Task: estimate the r2SCAN+rVV10 result for Pm-3m TiRe(111) on R-3m YOF(0001).
Answer: minimum interfacial distance 2.43 Å and interface dipole 0.830 eV